First-principles data

- RbAgF2 (R-3m, no. 166): TASK calculated minimum direct band gap 5.105 eV
- RuAl6Si2 (P-62m, no. 189), (10-10) slab, film 5.8 angstroms in thickness: MS1 density of states within about 0.2 eV of the Fermi energy 0.300 states/eV per atom
- La3Cu (Imm2), (100) surface, 5.4 Å film: HISS work function φ 3.03 eV
- Mg3Zn2In, thin (110)-oriented layer, around 9 Å in thickness, indices relative to the ordered structure's axes, outermost Mg exchanged for Li: DFT-PBEsol calculated bandgap 0.00 eV
- FePd3Ni2 (P2/m, no. 10): BLYP total magnetic moment per atom 0.89 μ_B/atom
- CsVP2S7 (C2, no. 5): TM largest atomic spin magnetic moment 1.763 μ_B
- Ta4Ru3RhGa2Al2 (Imm2, no. 44): SevenNet-l3i5 (machine-learned potential) highest Γ-point phonon frequency of the simulation cell 351.1 cm⁻¹
- Hf3Rh3Ni2B (P-62m, no. 189), neutral hafnium-on-rhodium antisite defect, 27 atoms per supercell, pure elements as reference: DFT-PBEsol E_f 2.00 eV
- Ti5Pt5Ge3Si2 (Imm2, no. 44), neutral platinum monovacancy (site 2 of 3), 30-atom supercell: DFT-r2SCAN mean outward relaxation of the nearest neighbours around the defect -0.140 Å, maximum atomic displacement in the host lattice 0.310 Å
- Ba3AlN3 (P63/m): DD-r2SCANH calculated widest band gap in the vicinity of the Fermi level 1.407 eV, calculated HOMO-LUMO gap 1.407 eV
- CaYSe2F (P4/nmm, no. 129), (100) slab, film 5.9 angstroms in thickness: DFT-r2SCAN average distance from each atom to its closest neighbor 2.527 Å, separation of the film's two opposite outermost atomic planes 4.724 Å, shortest interatomic distance 2.190 Å
- Cd4HgZnS6 (P3m1, no. 156), neutral mercury-on-sulfur antisite defect (site 5 of 6), 36-atom supercell: DFT-PBEsol (remark: doubtful: the moment doesn't fit the electron count, so bands are partly filled on this k-mesh) M_tot per cell 1.127 μ_B, largest atomic spin magnetic moment 0.106 μ_B